With the study of doping limits (r2SCAN, against HSE06's band edges), we obtain for monoclinic B12 C2 Mg1 (Pm) a n-type doping limit below the conduction-band bottom of -0.52 eV and a p-type doping limit above the valence-band top of 0.89 eV.